DFT results

According to r²SCAN, substitutional Mo on the Nb site in cubic pyrochlore calcium pyroniobate (on 1 of 8 sublattice sites) has a lattice constant a of 10.42 angstrom, a ⟨dNN⟩ (dopant site, 6-fold coordination) of 1.953 angstrom and a relative variation of the volume per atom of -0.350 %.

At the SevenNet-0+D3(BJ) (machine-learned potential) level, the (110) surface plane of Br₂Cs in I4/mmm (6.9 Å slab) shows a surface formation energy of 0.1 J m-2.

At the PBEsol level, Ru₆SiV₅ in Cmmm (remark: without LO-TO splitting) shows a highest Γ-point phonon frequency of 360 cm⁻¹.

According to HSE06, the (10-10) surface of Fr2HCl in R-3m (8.2 Å film) has a valence band maximum below the vacuum level of 3.4 eV.